{"compound": "zinc replacing one titanium atom 0.6 Å below the C54 TiSi2(131) surface terminated by silicon and titanium", "system": "cell edges a₀ < b₀ < c₀", "method": "rev-vdW-DF2", "height of Zn above the clean surface's top atoms [Å]": -0.63, "displacement of Zn from the lattice site [Å]": 0.29, "distance from Zn to the nearest Si [Å]": 2.55, "distance from Zn to the nearest Ti [Å]": 2.93, "Bader charge of Zn [e]": 0.13, "largest displacement of a host atom [Å]": 0.35}
{"compound": "Zn_Si in ZrSi2(021) (Si termination, depth 5.6 Å)", "system": "cell axes ordered c < a < b", "method": "rev-vdW-DF2", "height of Zn above the clean surface's top atoms [Å]": -5.64, "displacement of Zn from the lattice site [Å]": 0.15, "distance from Zn to the nearest Si [Å]": 2.43, "distance from Zn to the nearest Zr [Å]": 2.74, "Bader charge of Zn [e]": -0.54, "largest displacement of a host atom [Å]": 0.15}